* Pt₃In₂ (space group P6₃/mmc), holes: r²SCAN + SOC (remark: The undoped crystal's own electrons and holes change the coefficient by 10 μV/K or more up to 10²¹ per cm³ at 300 K, up to 10²¹ at 600 K and up to 10²¹ at 900 K, and the second set's often at heavier doping and lower temperature too. Those values, of which some even have their sign reversed, hang on the overlap, and on giving electrons and holes the same relaxation time) S at carrier concentration 1e+18 cm⁻³ and T = 300 K 3 μV K⁻¹, S at carrier concentration 1e+19 cm⁻³ and T = 300 K 3 μV K⁻¹, S at carrier concentration 1e+20 cm⁻³ and T = 300 K 6 μV K⁻¹, S at carrier concentration 1e+21 cm⁻³ and T = 300 K 16 μV K⁻¹